## tetragonal PtBe (P4/mmm, #123), (102) slab
r2SCAN results
surface energy γ: 1.84 J/m^2

## (NH4)3Zn5In2F15 (C2), (10-2) surface
r2SCAN results
surface energy γ: 0.43 J/m^2

## monoclinic MgS (Cm, #8), (021) slab
r2SCAN results
surface energy γ: 0.57 J/m^2

## YNi4P4 (P4/mmm), (103) surface, no spin
r2SCAN results
surface energy γ: 1.01 J/m^2